Computed values

| compound | space group | case | functional | remark | net magnetic moment [μB per atom] |
|---|---|---|---|---|---|
| Ti4Mn3Pd | P4/mmm | -0.8% uniaxial strain along [110] | r2SCAN | doubtful | 0.16 |